Relaxed structures from a DFT study of these cases:
- the reaction Mn* + Cl* + HI(g) → MnI* + HCl(g) at a top Mn atom (originally bonded to 5 Cl) on MnCl2(10-14)
- the reaction MnI* + Cl* → Mn vacancy + MnClI(g) at a top Mn atom (originally bonded to 5 Cl) on MnCl2(10-14)
- the reaction Mn* + 2 Cl* → Mn vacancy + MnCl2(g) at a top Mn atom (originally bonded to 5 Cl) on MnCl2(10-14)
- the reaction Mn* + 2 Cl* + HI(g) → Mn vacancy + MnClI(g) + HCl(g) at a top Mn atom (originally bonded to 5 Cl) on MnCl2(10-14)
- the etch reaction MnCl2(s) + HI(g) → MnClI(g) + HCl(g) of bulk MnCl2 (R-3m)
- a top Mn atom (originally bonded to 5 Cl) carrying 1 I (the surface has 1 Cl fewer) on MnCl2(10-14)

They can include metastable forms and reference structures, such as a clean host or a free molecule. Learned potentials proposed many of the starting structures, and made any amorphous part.

A slab (47 Cl, 1 I and 24 Mn atoms, net moment 120 μB), relaxed in r2SCAN+rVV10 with the first 18 atoms held:
72
Lattice="13.1473 0 0 5.2802 12.0403 0 0 0 27.5" pbc="T T F"
Cl 13.055 0.14 6
Cl 2.979 2.147 6
Cl 6.051 4.154 6
Cl 9.121 6.161 6
Cl 12.193 8.168 6
Cl 15.264 10.174 6
Cl 8.175 0.903 6.336
Cl 11.246 2.909 6.336
Cl 14.317 4.916 6.336
Cl 4.241 6.923 6.336
Cl 7.312 8.93 6.336
Cl 10.383 10.937 6.336
Mn 10.707 0.38 6.488
Mn 13.779 2.386 6.488
Mn 3.703 4.393 6.488
Mn 6.774 6.4 6.488
Mn 9.845 8.407 6.488
Mn 12.916 10.414 6.488
Mn 8.024 1.135 8.831
Mn 11.093 3.137 8.834
Mn 14.163 5.151 8.833
Mn 4.085 7.166 8.832
Mn 7.153 9.173 8.831
Mn 10.229 11.169 8.835
Cl 10.528 0.652 8.927
Cl 5.547 1.571 8.881
Cl 13.596 2.661 8.925
Cl 8.617 3.579 8.876
Cl 3.518 4.676 8.924
Cl 11.687 5.582 8.877
Cl 6.588 6.688 8.924
Cl 14.756 7.599 8.889
Cl 9.658 8.687 8.923
Cl 4.674 9.615 8.899
Cl 12.736 10.691 8.927
Cl 7.749 11.616 8.889
Cl 13.06 0.157 11.433
Cl 7.966 1.233 11.396
Mn 5.494 1.664 11.448
Cl 2.996 2.144 11.366
Cl 11.024 3.235 11.399
Mn 8.549 3.682 11.435
Cl 6.05 4.155 11.351
Cl 14.1 5.238 11.396
Mn 11.623 5.674 11.44
Cl 9.121 6.161 11.351
Cl 4.022 7.255 11.394
Cl 12.193 8.151 11.368
Cl 7.098 9.265 11.394
Cl 15.246 10.172 11.433
Cl 10.179 11.264 11.393
Mn 14.697 7.682 11.456
Mn 4.617 9.709 11.467
Mn 7.695 11.705 11.451
Mn 2.865 2.422 13.811
Mn 5.872 4.447 13.79
Mn 8.919 6.442 13.788
Mn 11.984 8.382 13.81
Mn 12.983 0.379 13.89
Cl 5.364 1.9 13.947
Cl 8.387 3.929 13.938
Cl 11.46 5.884 13.944
Cl 4.498 9.89 13.943
Mn 15.061 10.342 13.888
Cl 14.546 7.859 13.967
Cl 7.611 11.909 13.963
Cl 13.687 2.666 14.295
Cl 3.546 4.684 14.304
Cl 6.576 6.697 14.275
Cl 9.641 8.667 14.304
Cl 12.682 10.612 14.292
I 10.441 0.78 14.853

A slab (47 Cl, 1 I and 24 Mn atoms, net moment 120 μB), relaxed in r2SCAN+rVV10 with the first 18 atoms held:
72
Lattice="13.1473 0 0 5.2802 12.0403 0 0 0 27.5" pbc="T T F"
Cl 13.055 0.14 6
Cl 2.979 2.147 6
Cl 6.051 4.154 6
Cl 9.121 6.161 6
Cl 12.193 8.168 6
Cl 15.264 10.174 6
Cl 8.175 0.903 6.336
Cl 11.246 2.909 6.336
Cl 14.317 4.916 6.336
Cl 4.241 6.923 6.336
Cl 7.312 8.93 6.336
Cl 10.383 10.937 6.336
Mn 10.707 0.38 6.488
Mn 13.779 2.386 6.488
Mn 3.703 4.393 6.488
Mn 6.774 6.4 6.488
Mn 9.845 8.407 6.488
Mn 12.916 10.414 6.488
Mn 8.02 1.134 8.827
Mn 11.096 3.139 8.828
Mn 14.164 5.151 8.831
Mn 4.088 7.155 8.837
Mn 7.158 9.167 8.833
Mn 10.229 11.171 8.834
Cl 10.528 0.653 8.926
Cl 5.542 1.575 8.878
Cl 13.598 2.662 8.926
Cl 8.619 3.579 8.88
Cl 3.52 4.672 8.925
Cl 11.689 5.587 8.875
Cl 6.592 6.682 8.928
Cl 14.761 7.597 8.898
Cl 9.659 8.686 8.924
Cl 4.683 9.597 8.917
Cl 12.736 10.691 8.926
Cl 7.749 11.609 8.897
Cl 13.057 0.112 11.421
Cl 7.958 1.219 11.382
Mn 5.489 1.671 11.446
Cl 2.988 2.161 11.358
Cl 11.042 3.238 11.384
Mn 8.561 3.664 11.442
Cl 6.062 4.158 11.378
Cl 14.102 5.24 11.394
Mn 11.627 5.682 11.441
Cl 9.121 6.15 11.377
Cl 4.023 7.234 11.407
Cl 12.178 8.165 11.363
Cl 7.114 9.256 11.409
Cl 15.29 10.159 11.421
Cl 10.178 11.268 11.393
Mn 14.688 7.687 11.469
Mn 4.641 9.669 11.497
Mn 7.7 11.713 11.465
Mn 2.825 2.444 13.804
Mn 5.914 4.371 13.828
Mn 8.981 6.378 13.825
Mn 11.991 8.423 13.805
Mn 12.866 0.496 13.854
Cl 5.365 1.882 13.948
Cl 8.446 3.843 13.932
Cl 11.48 5.877 13.947
Mn 15.016 10.482 13.851
Cl 7.608 11.997 13.947
Cl 14.473 7.883 13.951
Cl 10.478 0.727 14.141
Cl 13.624 2.71 14.336
Cl 3.566 4.672 14.309
Cl 9.653 8.649 14.307
Cl 12.688 10.679 14.344
Cl 6.659 6.581 14.415
I 4.591 9.747 14.404

A slab (47 Cl, 1 I and 24 Mn atoms, net moment 120 μB), relaxed in r2SCAN+rVV10 with the first 18 atoms held:
72
Lattice="13.1473 0 0 5.2802 12.0403 0 0 0 27.5" pbc="T T F"
Cl 13.055 0.14 6
Cl 2.979 2.147 6
Cl 6.051 4.154 6
Cl 9.121 6.161 6
Cl 12.193 8.168 6
Cl 15.264 10.174 6
Cl 8.175 0.903 6.336
Cl 11.246 2.909 6.336
Cl 14.317 4.916 6.336
Cl 4.241 6.923 6.336
Cl 7.312 8.93 6.336
Cl 10.383 10.937 6.336
Mn 10.707 0.38 6.488
Mn 13.779 2.386 6.488
Mn 3.703 4.393 6.488
Mn 6.774 6.4 6.488
Mn 9.845 8.407 6.488
Mn 12.916 10.414 6.488
Mn 8.007 1.143 8.831
Mn 11.071 3.177 8.815
Mn 14.165 5.167 8.832
Mn 4.102 7.122 8.848
Mn 7.169 9.15 8.849
Mn 10.258 11.145 8.848
Cl 10.499 0.673 8.909
Cl 5.542 1.555 8.937
Cl 13.594 2.696 8.909
Cl 8.593 3.593 8.885
Cl 3.521 4.646 8.928
Cl 11.686 5.614 8.883
Cl 6.606 6.655 8.926
Cl 14.777 7.59 8.937
Cl 9.678 8.664 8.927
Cl 12.758 10.681 8.927
Cl 4.692 9.55 8.954
Cl 7.797 11.578 8.955
Cl 8.007 1.221 11.404
Cl 11.003 3.284 11.375
Cl 6.051 4.118 11.438
Cl 14.092 5.198 11.404
Cl 9.114 6.173 11.417
Cl 4.047 7.146 11.43
Cl 12.224 8.153 11.438
Cl 7.146 9.182 11.427
Cl 10.256 11.203 11.429
I 12.938 0.317 11.461
Mn 5.535 1.617 11.52
Cl 3.055 2.088 11.528
Mn 8.537 3.689 11.453
Mn 11.618 5.705 11.45
Mn 14.722 7.621 11.519
Cl 15.286 10.082 11.529
Mn 4.662 9.557 11.562
Mn 7.801 11.607 11.563
Mn 5.931 4.339 13.894
Mn 8.988 6.364 13.871
Mn 12.068 8.351 13.895
Cl 5.454 1.799 14.035
Mn 2.917 2.251 13.992
Cl 8.466 3.835 13.966
Cl 11.514 5.828 13.965
Cl 14.588 7.766 14.034
Mn 15.19 10.27 13.992
Cl 4.578 9.687 14.07
Cl 7.717 11.736 14.071
Mn 13.031 0.173 14.216
Cl 3.59 4.535 14.416
Cl 6.648 6.583 14.401
Cl 9.725 8.595 14.401
Cl 12.828 10.571 14.419
Cl 10.69 0.361 14.803
Cl 13.799 2.392 14.803

A slab (47 Cl, 1 I and 24 Mn atoms, net moment 120 μB), relaxed in r2SCAN+rVV10 with the first 18 atoms held:
72
Lattice="13.1473 0 0 5.2802 12.0403 0 0 0 27.5" pbc="T T F"
Cl 13.055 0.14 6
Cl 2.979 2.147 6
Cl 6.051 4.154 6
Cl 9.121 6.161 6
Cl 12.193 8.168 6
Cl 15.264 10.174 6
Cl 8.175 0.903 6.336
Cl 11.246 2.909 6.336
Cl 14.317 4.916 6.336
Cl 4.241 6.923 6.336
Cl 7.312 8.93 6.336
Cl 10.383 10.937 6.336
Mn 10.707 0.38 6.488
Mn 13.779 2.386 6.488
Mn 3.703 4.393 6.488
Mn 6.774 6.4 6.488
Mn 9.845 8.407 6.488
Mn 12.916 10.414 6.488
Cl 5.551 1.592 8.712
Mn 8.04 1.125 8.82
Mn 11.099 3.147 8.832
Mn 14.171 5.156 8.832
Mn 4.09 7.181 8.84
Mn 7.137 9.183 8.848
Mn 10.209 11.143 8.817
Cl 10.523 0.665 8.935
Cl 13.6 2.668 8.934
Cl 8.594 3.58 8.901
Cl 3.529 4.682 8.93
Cl 11.678 5.589 8.888
Cl 6.584 6.675 8.928
Cl 14.757 7.608 8.868
Cl 9.652 8.675 8.922
Cl 4.67 9.615 8.909
Cl 12.736 10.701 8.922
Cl 7.748 11.63 8.87
Mn 5.381 1.71 11.143
Cl 10.205 11.309 11.332
Cl 7.837 1.266 11.404
Cl 11.004 3.238 11.39
Mn 8.556 3.67 11.444
Cl 14.109 5.286 11.374
Mn 11.635 5.678 11.447
Cl 9.095 6.149 11.405
Cl 4.017 7.279 11.412
Mn 14.686 7.733 11.427
Cl 12.165 8.17 11.374
Cl 7.112 9.282 11.377
Cl 15.255 10.189 11.389
Mn 7.654 11.833 11.435
Cl 13.037 0.117 11.528
Cl 3.099 2.161 11.521
Cl 6.012 4.141 11.547
Mn 4.649 9.741 11.521
Cl 13.628 2.716 13.702
Mn 9.005 6.45 13.836
Mn 12.036 8.437 13.817
Mn 15.09 10.457 13.833
Mn 6.094 4.445 13.949
Cl 11.486 5.885 13.948
Cl 14.531 7.897 13.942
Cl 7.725 11.691 13.879
Cl 8.469 3.864 14.004
Cl 4.42 9.89 14.035
Mn 12.864 0.394 14.189
Cl 10.463 0.673 14.303
Cl 12.733 10.684 14.308
Cl 6.623 6.679 14.385
Cl 9.699 8.668 14.364
Mn 2.382 1.896 14.804
Cl 4.527 3.024 14.985
I 0.811 0.874 16.807

A molecule (1 Cl, 1 I and 1 Mn atoms, net moment 5 μB), relaxed in r2SCAN+rVV10:
3
pbc="F F F"
Mn 0.038 -0.022 0.104
Cl 0.776 -0.439 2.097
I -0.814 0.461 -2.2
